Ga6P5Sb(010) slab (space group Cm), 17.6 Å thick film | mBEEF | E_vac − E_CBM: 4.37 eV
pyrite-type GeN2(001) slab, 4.7 Å thick film | rev-vdW-DF2 | E_vac − E_CBM: 4.58 eV
GaInSe3 (space group Cmc21), atomically thin sheet, 2-layer stack | HSE06+D3(BJ) | E_vac − E_CBM: 4.68 eV
K2PdS2 (space group Cmc21), (010) surface, 17.2 Å film | DFT-HSE06 | E_vac − E_CBM: 2.44 eV
ordered ReS0.5Se0.5Te (space group P-1), atomically thin sheet, 2-layer stack | r2SCAN+D3(BJ) | E_vac − E_CBM: 4.08 eV
AgMgP(110) slab (space group F-43m), 4.3 Å thick film | HSE12s | E_vac − E_CBM: 3.36 eV
W2ZrO8 (space group P-3m1), atomically thin sheet, 2-layer stack | HSE12s+SOC | E_vac − E_CBM: 5.42 eV
ordered Hg0.75Zn0.25Se(100) slab (space group I-42m), 12.0 Å thick film | DFT-r2SCAN | E_vac − E_CBM: 5.40 eV
Cs2HOCl, thin (010)-oriented layer, film thickness ~9 Å, plane indexed on the ordered lattice, Rb replacing the outermost Cs atoms | DFT-HSE06 | E_vac − E_CBM: 1.11 eV
RbKSb2S4 (space group C2), (100) surface, 15.2 Å film | DFT-PBEsol | E_vac − E_CBM: 2.85 eV
CaYCuTe3 (space group P21/m), (010) surface, 6.3 Å film | DFT-r2SCAN | E_vac − E_CBM: 3.75 eV
ordered Sr0.5Ca0.5O(110) slab (space group P4/mmm), 22.3 Å thick film | r2SCAN+D3(BJ)-ATM | E_vac − E_CBM: 0.74 eV
delafossite AlCuO2(11-20) slab (space group R-3m), 10.0 Å thick film | r2SCAN+D3(BJ) | E_vac − E_CBM: 2.68 eV
ZnLiNaSe2(110) slab (space group C2/m), 7.6 Å thick film | PBEsol+D3(BJ) | E_vac − E_CBM: 3.10 eV
ordered GeS0.5Te0.5 (space group Pmc21), atomically thin sheet, 1-layer | SG4 | E_vac − E_CBM: 3.35 eV
CdCaCs2I6(10-10) slab (space group P-3m1), 14.3 Å thick film | DFT (LDA) | E_vac − E_CBM: 3.31 eV